DFT results

Ag2 Mg1 Si1 Te4 [I4̄2m, tetragonal] / HSE / theoretical least direct gap 1.42 eV / theoretical band gap with spin-orbit coupling 1.20 eV